[r2SCAN ΔSCF on r2SCAN+rVV10 geometries] bare Pt(111), surface Pt atom (bonded to 9 Pt, and to C and W of the adsorbate; 0.2 Å above the adsorbate-free surface's top heavy atom) beside the adsorbed product of the step W(CO)5* → W(CO)4* + CO* (earlier: W(CO)6 dissociates at its bond to CO), coverage 0.94 per nm² (remark: its lab check passed, but had no case like this; the program warned about the relaxation's electronic state; the product may have lower forms): Pt 4f7/2 core-level binding energy (CLBE, Fermi-level reference, aligned to one measured peak) = 71.12 eV, ΔEB(Pt 4f7/2) relative to the substrate line = 0.06 eV, Pt 4f7/2 XPS shift due to initial-state effects, measured from the substrate's own peak = -0.30 eV, Pt 4f7/2 final-state shift vs. the substrate line = 0.36 eV